formula & symmetry & system & functional & result \\
\hline
monoclinic Cu$_3$S$_2$Sb & C2/m, monoclinic & - & DFT (r2SCAN) & avg. Bader charge (Cu) 0.40 e; avg. Bader charge (Sb) 0.41 e; avg. Bader charge (S) -0.81 e \\
LiZrPdTl & F-43m & - & DFT (r2SCAN) & avg. Bader charge (Li) 0.84 e; avg. Bader charge (Zr) 1.42 e; avg. Bader charge (Pd) -1.40 e; avg. Bader charge (Tl) -0.86 e \\
Mg3Au2In & Pmc21 & - & DFT (r2SCAN) & ΔE$_f$ -0.46 eV atom⁻¹ \\
orthorhombic BaCe$_2$N$_5$Np & Immm, orthorhombic & 237Np Mössbauer spectrum & DFT (r2SCAN) & Np IS vs. NpAl$_2$ -54 mm/s \\
cubic FeMnRhSi & F-43m, cubic & - & DFT (r2SCAN) & reflectance dip wavelength 630 nm; reflectivity at the dip wavelength 48 % \\
MgCdO2 & Cm & - & DFT (r2SCAN) & average electron effective mass 0.28 m₀ \\
orthorhombic AsO$_7$Y$_3$ & Cmcm, orthorhombic & - & DFT (r2SCAN) & electron effective mass along [100] 0.71 m₀; electron effective mass along the b axis 0.74 m₀; c-axis electron effective mass 0.82 m₀ \\
monoclinic C$_5$H$_4$MgN$_2$O$_5$ & P2$_1$, monoclinic & - & r²SCAN+rVV10 & m$_h$* (DOS) 9.9 m₀; effective DOS N$_v$ (T = 300 K) 7.8e+20 cm⁻³; energy spacing of the two uppermost valence bands 0.01 eV \\
rhombohedral Hf$_3$S$_8$Sb & R-3m, rhombohedral & - & r²SCAN+rVV10 & bare Drude plasma energy 2.00 eV; lowest bare plasma energy over all polarisations 0.38 eV; lowest plasmon energy 0.75 eV; interband absorption edge 1.24 eV; width of the transparency window above the plasmon 0.49 eV; solar absorptivity of the opaque material 73 % \\
rhombohedral Au$_4$Ir$_3$La$_8$Pt & R-3m, rhombohedral & - & DFT (r2SCAN) & calculated E$_g$ (with SOC) 0.00 eV \\
tetragonal AuGa$_3$Sc$_4$ & P4/mmm, tetragonal & - & DFT (r2SCAN) & reflectance (λ = 450 nm) 52 %; reflectance (λ = 550 nm) 56 %; reflectance (λ = 633 nm) 57 %; reflectance (λ = 650 nm) 58 % \\
monoclinic Ca$_2$NiO$_6$Ta & P2$_1$/m, monoclinic & - & r²SCAN+U & fractional change in magnetic moment per fractional change in volume 1.79; bulk modulus −V(∂P/∂V) 159 GPa \\
hexagonal La$_5$OSi$_3$ & P6$_3$/mcm, hexagonal & - & DFT (r2SCAN) & electron occupation of the 5d subshell per lanthanum atom 1.9; normalized first moment of the occupied La 5d projected density of states about E$_F$ -2.16 eV; electron occupation of the 4f subshell per lanthanum atom 0.2; normalized first moment of the occupied La 4f projected density of states about E$_F$ -1.64 eV; electron occupation of the 3p subshell per silicon atom 3.0; normalized first moment of the occupied Si 3p projected density of states about E$_F$ -1.55 eV \\
monoclinic O$_4$VZr & P2/c, monoclinic & - & r²SCAN+U & band gap pressure coefficient -3.7 meV/GPa; calculated volume deformation potential of the band gap a$_V$ 0.85 eV; calculated direct-gap volume deformation potential a$_V$ 1.10 eV; fractional change in magnetic moment per fractional change in volume 0.39; bulk modulus −V(∂P/∂V) 232 GPa \\
monoclinic Mn$_2$S$_6$Ti & C2/m, monoclinic & - & r²SCAN+rVV10 & electron effective mass along the b axis 0.30 m₀; c-axis electron effective mass 1.0 m₀; conduction-band effective mass along the bc-plane normal 47 m₀ \\
monoclinic CeP$_2$S$_7$Tl & P2$_1$/c, monoclinic & - & r²SCAN+rVV10 & average Bader volume of Tl 31.0 Å³; average Bader volume of Ce 20.0 Å³; average Bader volume of P 10.0 Å³; average Bader volume of S 28.2 Å³ \\
tetragonal CaIn$_2$Sb & P4/mmm, tetragonal & - & r²SCAN+rVV10 & calcium electric field gradient (V$_{zz}$) 1.51 ×10²¹ V/m²; η$_Q$(Ca) 0.00; magnitude of e²qQ/h at the Ca site 1.49 MHz; maximum calcium nuclear quadrupole resonance (NQR) frequency 0.319 MHz; indium electric field gradient (V$_{zz}$) -7.88 ×10²¹ V/m²; η$_Q$(In) 0.11 \\
tetragonal NiRhSn$_4$ & I4/mcm, tetragonal & 119Sn Mössbauer spectrum & DFT (r2SCAN) & isomeric shift of Sn referred to CaSnO$_3$ or SnO$_2$ 2.03 mm/s; Mössbauer quadrupole splitting of tin 0.58 mm/s; tin electric field gradient (V$_{zz}$) -6.62 ×10²¹ V/m²; η$_Q$(Sn) 0.59 \\
Ca2GeAs2 & Cmc21 & - & DFT (r2SCAN) & avg. Bader charge (Ca) 1.41 e; avg. Bader charge (Ge) -0.03 e; avg. Bader charge (As) -1.40 e \\
orthorhombic Si$_4$Yb$_5$ & Pnma, orthorhombic & - & DFT (r2SCAN) & net magnetization 0.11 T; spin polarization at E$_F$ -98 % \\
rhombohedral F$_6$IrMg & R-3, rhombohedral & - & DFT (r2SCAN) & net magnetization 0.12 T \\
trigonal Au$_3$In$_3$PdSn$_3$ & P3m1, trigonal & - & DFT (r2SCAN) & hyperbolic window width 0.00 eV; mean ε2 over 800–2500 nm (interband only, no Drude term) 49 \\
cubic Np$_3$Se$_4$ & I-43d, cubic & - & DFT (r2SCAN) & ħω_p 1.08 eV; root mean square (RMS) electron velocity on the Fermi surface 1.60 ×10⁵ m/s; resistivity–mean free path product (ρλ) 69.9 ×10⁻¹⁶ Ω m²; transport spin polarisation 100 % \\
CsAgIn2Br8 & P-3 & - & r²SCAN+rVV10 & cesium electric field gradient (V$_{zz}$) 0.33 ×10²¹ V/m²; η$_Q$(Cs) 0.00; magnitude of e²qQ/h at the Cs site 0.028 MHz; maximum cesium nuclear quadrupole resonance (NQR) frequency 0.006 MHz; silver electric field gradient (V$_{zz}$) -0.83 ×10²¹ V/m²; η$_Q$(Ag) 0.00 \\
C6H4N10S2Zn & C2/c & - & r²SCAN+rVV10 & average Bader volume of Zn 11.6 Å³; average Bader volume of C 9.0 Å³; average Bader volume of N 14.1 Å³; average Bader volume of H 5.2 Å³; average Bader volume of S 30.2 Å³ \\
tetragonal BaGa$_2$Sn$_6$ & P4/mmm, tetragonal & - & DFT (r2SCAN) & ħω_p 5.24 eV; root mean square (RMS) electron velocity on the Fermi surface 8.07 ×10⁵ m/s; resistivity–mean free path product (ρλ) 15.5 ×10⁻¹⁶ Ω m²; minimum plasma energy ħω_p 4.43 eV; maximum plasma energy ħω_p 5.60 eV; product of bulk resistivity and mean free path (ρ$_{0λ}$) along the optimal axis 14.3 ×10⁻¹⁶ Ω m² \\
YZrZn3 & Cmcm & - & DFT (r2SCAN) & bulk elastic modulus 89 GPa \\
hexagonal CPTiV & P-6m2, hexagonal & - & DFT (r2SCAN) & titanium electric field gradient (V$_{zz}$) 0.21 ×10²¹ V/m²; η$_Q$(Ti) 0.00; magnitude of e²qQ/h at the Ti site 1.25 MHz; maximum titanium nuclear quadrupole resonance (NQR) frequency 0.267 MHz; vanadium electric field gradient (V$_{zz}$) -1.40 ×10²¹ V/m²; η$_Q$(V) 0.00 \\
SrIrAl2 & R-3m & - & DFT (r2SCAN) & resistivity–mean free path product along the worst axis 209 ×10⁻¹⁶ Ω m² \\
Sr3GeH2 & Cmcm & - & hybrid DFT (HSE06) & calculated band gap 0.77 eV \\
trigonal CNbPTi & P-3m1, trigonal & - & DFT (r2SCAN) & ħω_p 2.81 eV; root mean square (RMS) electron velocity on the Fermi surface 4.41 ×10⁵ m/s; resistivity–mean free path product (ρλ) 28.9 ×10⁻¹⁶ Ω m²; minimum plasma energy ħω_p 2.76 eV; maximum plasma energy ħω_p 2.91 eV; product of bulk resistivity and mean free path (ρ$_{0λ}$) along the optimal axis 28.5 ×10⁻¹⁶ Ω m² \\
monoclinic AsCFeNa$_2$O$_7$ & P2$_1$/m, monoclinic & - & r²SCAN+U & carbon electric field gradient (V$_{zz}$) 3.01 ×10²¹ V/m²; η$_Q$(C) 0.34; arsenic electric field gradient (V$_{zz}$) -3.14 ×10²¹ V/m²; η$_Q$(As) 0.51; magnitude of e²qQ/h at the As site 23.6 MHz; maximum arsenic nuclear quadrupole resonance (NQR) frequency 12.3 MHz \\